DFT results

| Crystal | Symmetry | System | Method | Remark | Result |
|---|---|---|---|---|---|
| wurtzite gallium mononitride | - | defect pair of gallium-site germanium and nitrogen-site phosphorus, charge +1, Cs symmetry, atom: the defect's P, with 1 Ge and 3 Ga as neighbours | r2SCAN | - | on-site force constant along the stiffest axis (all other atoms fixed) 23.8 eV/Å²; intermediate principal value of the onsite force-constant tensor Φ_ii (all other atoms clamped) 21.7 eV/Å²; on-site force constant along the softest direction (all other atoms fixed) 20.9 eV/Å² |
| cubic carbon (C) | #227 | defect pair of a substitutional arsenic dopant and a substitutional nitrogen dopant, charge +1, Cs symmetry, atom: the defect's N, with 2 C and 1 As as neighbours | r2SCAN | - | on-site force constant along the stiffest axis (all other atoms fixed) 58.5 eV/Å²; intermediate principal value of the onsite force-constant tensor Φ_ii (all other atoms clamped) 46.9 eV/Å²; on-site force constant along the softest direction (all other atoms fixed) 24.1 eV/Å² |
| corundum (aluminum(III) oxide) | - | defect pair of aluminum-site carbon and aluminum-site calcium, charge -3, C1 symmetry, atom: the defect's C, with 2 O, 1 Al and 1 Ca as neighbours | r2SCAN | - | on-site force constant along the stiffest axis (all other atoms fixed) 33.9 eV/Å²; intermediate principal value of the onsite force-constant tensor Φ_ii (all other atoms clamped) 21.8 eV/Å²; on-site force constant along the softest direction (all other atoms fixed) 15.2 eV/Å² |
| baddeleyite-type hafnium(IV) oxide | - | defect pair of oxygen-site sulfur and hafnium-site yttrium, charge +3, at a 3-fold site of O, C1 symmetry, atom: the defect's S, with 3 O, 3 Hf and 1 Y as neighbours | r2SCAN | the structure may be metastable in r2SCAN; may depend on the cell's size and k-points | on-site force constant along the stiffest axis (all other atoms fixed) 28.6 eV/Å²; intermediate principal value of the onsite force-constant tensor Φ_ii (all other atoms clamped) 20.0 eV/Å²; on-site force constant along the softest direction (all other atoms fixed) 11.8 eV/Å² |
| 4H-SiC | P63mc | Al on Si's site, 4H polytype, charge -1, C3v symmetry, atom: the defect's Al, with 4 C as neighbours | r2SCAN | - | on-site force constant along the stiffest axis (all other atoms fixed) 20.4 eV/Å²; intermediate principal value of the onsite force-constant tensor Φ_ii (all other atoms clamped) 20.3 eV/Å²; on-site force constant along the softest direction (all other atoms fixed) 20.0 eV/Å² |
| 2H-WSe2 | P63/mmc | N on Se's site next to N on Se's site, 2H polytype, at the measured lattice, charge 0, Cs symmetry, atom: one of the defect's two N, with 3 W as neighbours | r2SCAN | - | on-site force constant along the stiffest axis (all other atoms fixed) 17.3 eV/Å²; intermediate principal value of the onsite force-constant tensor Φ_ii (all other atoms clamped) 16.6 eV/Å²; on-site force constant along the softest direction (all other atoms fixed) 15.2 eV/Å² |
| wurtzite aluminium nitride | - | antisite nitrogen on the aluminum sublattice, charge +1, Cs symmetry, atom: the defect's N, with 3 N as neighbours | r2SCAN | - | on-site force constant along the stiffest axis (all other atoms fixed) 22.7 eV/Å²; intermediate principal value of the onsite force-constant tensor Φ_ii (all other atoms clamped) 21.8 eV/Å²; on-site force constant along the softest direction (all other atoms fixed) 11.1 eV/Å² |
| bixbyite diindium trioxide | #206 | defect pair of indium-site magnesium and oxygen-site nitrogen, charge +1, C1 symmetry, atom: the defect's Mg, with 5 O and 1 N as neighbours | r2SCAN | - | on-site force constant along the stiffest axis (all other atoms fixed) 12.6 eV/Å²; intermediate principal value of the onsite force-constant tensor Φ_ii (all other atoms clamped) 10.5 eV/Å²; on-site force constant along the softest direction (all other atoms fixed) 7.73 eV/Å² |
| monoclinic zirconium(IV) oxide | - | defect pair of oxygen-site chlorine and interstitial hydrogen, charge -1, at a 3-fold site of O, C1 symmetry, atom: the defect's H, with 2 Zr and 2 O as neighbours | r2SCAN | - | on-site force constant along the stiffest axis (all other atoms fixed) 8.68 eV/Å²; intermediate principal value of the onsite force-constant tensor Φ_ii (all other atoms clamped) 4.69 eV/Å²; on-site force constant along the softest direction (all other atoms fixed) 2.84 eV/Å²; harmonic ZPE(H) − ZPE(D) 63 meV |
| alpha-quartz SiO2 | P3221 | F on O's site next to Sn on Si's site, charge 0, C1 symmetry, atom: the defect's F, with 1 Si as neighbours | r2SCAN | - | on-site force constant along the stiffest axis (all other atoms fixed) 36.2 eV/Å²; intermediate principal value of the onsite force-constant tensor Φ_ii (all other atoms clamped) 4.32 eV/Å²; on-site force constant along the softest direction (all other atoms fixed) 3.49 eV/Å² |
| 2H-tungsten(IV) sulfide | - | defect pair of tungsten-site molybdenum and interstitial hydrogen, 2H polytype, at the measured lattice, charge +1, Cs symmetry, atom: the defect's H, with 3 W as neighbours | r2SCAN | - | on-site force constant along the stiffest axis (all other atoms fixed) 9.34 eV/Å²; intermediate principal value of the onsite force-constant tensor Φ_ii (all other atoms clamped) 9.26 eV/Å²; on-site force constant along the softest direction (all other atoms fixed) 1.99 eV/Å²; harmonic ZPE(H) − ZPE(D) 71 meV |
| zircon (ZrSiO4) | - | defect pair of silicon-site phosphorus and a silicon vacancy, charge 0, Cs symmetry, atom: the defect's O, with 1 O and 2 Zr as neighbours | r2SCAN | - | on-site force constant along the stiffest axis (all other atoms fixed) 45.5 eV/Å²; intermediate principal value of the onsite force-constant tensor Φ_ii (all other atoms clamped) 8.44 eV/Å²; on-site force constant along the softest direction (all other atoms fixed) 2.80 eV/Å² |